| Crystal | System | Theory | Remark | Result |
|---|---|---|---|---|
| oxygen vacancy with incorporated hydrogen near the interface between amorphous SiO2 and the amorphous InGaZnO4 beneath it | 2.2 Å into the amorphous InGaZnO4 from interface 2 | r2SCAN | one site in one model; the passivant doesn't stay bonded at the defect; this method missed its lab check | harmonic O-H stretch wavenumber, charge state +3 3707 cm-1; fundamental O-H stretch frequency (anharmonic), charge state +3 3537 cm-1; harmonic O-D stretching-mode wavenumber in the +3 charge state 2698 cm-1; anharmonic O–D stretching-mode wavenumber (q = +3) 2608 cm-1 |
| H_i defect in amorphous In-Sn-Zn oxide, cation ratio In:Sn:Zn = 4:1:1 | charge -1, as a hydroxyl whose O is bonded to Zn at 1.93 Å, In at 2.07 Å, Zn at 2.44 Å, with the next O 1.68 Å from H | r2SCAN | a learned potential made the glass; this method's wavenumbers just missed their lab check | ν_O-H (harmonic) 3293 cm-1; d_O-H 0.985 angstrom; net atomic charge of H from Bader analysis 0.62 e |
| interstitial H in amorphous In-Si oxide (In:Si = 14:1) | charge -1, as a hydroxyl whose O is bonded to In at 2.15 Å, In at 2.24 Å, with the next O 1.72 Å from H | r2SCAN | a learned potential made the glass; this method's wavenumbers just missed their lab check | ν_O-H (harmonic) 3290 cm-1; d_O-H 0.985 angstrom; net atomic charge of H from Bader analysis 0.60 e |
| interstitial H in amorphous Ga-Zn oxide (Ga:Zn = 1:5) | charge +1, as a hydroxyl whose O is bonded to Ga at 1.93 Å, Zn at 2.10 Å, with the next O 1.68 Å from H | r2SCAN | a learned potential made the glass; this method's wavenumbers just missed their lab check | ν_O-H (harmonic) 3210 cm-1; d_O-H 0.991 angstrom; net atomic charge of H from Bader analysis 0.62 e |
| interstitial H in amorphous In-Hf-Zn oxide (In:Hf:Zn = 3:1:2) | charge -1, as a hydroxyl whose O is bonded to Zn at 1.97 Å, In at 2.30 Å, Hf at 2.32 Å, with the next O 1.8 Å from H | r2SCAN | a learned potential made the glass; this method's wavenumbers just missed their lab check | ν_O-H (harmonic) 3314 cm-1; d_O-H 0.986 angstrom; net atomic charge of H from Bader analysis 0.60 e |
| interstitial H in amorphous In-Mg oxide (In:Mg = 5:1) | charge +1, as a hydroxyl whose O is bonded to Mg at 2.07 Å, In at 2.22 Å, Mg at 2.41 Å, with the next O 2.03 Å from H | r2SCAN | a learned potential made the glass; this method's wavenumbers just missed their lab check | ν_O-H (harmonic) 3442 cm-1; d_O-H 0.982 angstrom; net atomic charge of H from Bader analysis 0.58 e |
| amorphous indium tantalum oxide (In:Ta = 5:1 in atomic ratio) with interstitial hydrogen | charge +1, as a hydroxyl whose O is bonded to In at 2.08 Å, In at 2.31 Å, with the next O 1.83 Å from H | r2SCAN | a learned potential made the glass; this method's wavenumbers just missed their lab check | ν_O-H (harmonic) 3330 cm-1; d_O-H 0.985 angstrom; net atomic charge of H from Bader analysis 0.60 e |
| H_i defect in amorphous In-Al-Zn oxide, cation ratio In:Al:Zn = 3:1:2 | charge -1, as a hydroxyl whose O is bonded to In at 2.20 Å, In at 2.29 Å, In at 2.63 Å, with the next O 2.33 Å from H | r2SCAN | a learned potential made the glass; this method's wavenumbers just missed their lab check | ν_O-H (harmonic) 3556 cm-1; d_O-H 0.977 angstrom; net atomic charge of H from Bader analysis 0.58 e |
| H_i defect in amorphous In-Ga-Mg oxide, cation ratio In:Ga:Mg = 1:1:1 | charge -1, as a hydroxyl whose O is bonded to Ga at 1.85 Å, Mg at 2.21 Å, Mg at 2.57 Å, with the next O 1.74 Å from H | r2SCAN | a learned potential made the glass; this method's wavenumbers just missed their lab check | ν_O-H (harmonic) 3377 cm-1; d_O-H 0.981 angstrom; net atomic charge of H from Bader analysis 0.62 e |
| amorphous tin zinc oxide (Sn:Zn = 1:1 in atomic ratio) with interstitial hydrogen | charge +1, as a hydroxyl whose O is bonded to Sn at 2.04 Å, Zn at 2.14 Å, Zn at 2.16 Å, with the next O 1.7 Å from H | r2SCAN | a learned potential made the glass; this method's wavenumbers just missed their lab check | ν_O-H (harmonic) 2996 cm-1; d_O-H 1.002 angstrom; net atomic charge of H from Bader analysis 0.63 e |
| interstitial H in amorphous In-W oxide (In:W = 5:1) | charge +1, as a hydroxyl whose O is bonded to In at 2.22 Å, In at 2.27 Å, In at 2.30 Å, with the next O 1.97 Å from H | r2SCAN | a learned potential made the glass; this method's wavenumbers just missed their lab check | ν_O-H (harmonic) 3525 cm-1; d_O-H 0.978 angstrom; net atomic charge of H from Bader analysis 0.62 e |